With r²SCAN, we obtain for the nitrogen–tin complex (N_O–Sn_Ga) in GaInO4Zn (P2/m) (Ga and Zn ordered in rows, charge 0, on the O site with 2 Ga at 1.88 to 2.15 Å and 2 Zn at 1.97 Å, atom: Ga with 1 N at 1.88 Å and 3 O at 1.90 to 1.91 Å, 1.9 Å from the defect) a Bader charge of Ga (ground state) of 1.83 e and a change in the Bader charge of Ga (from the perfect crystal) of -0.10 e.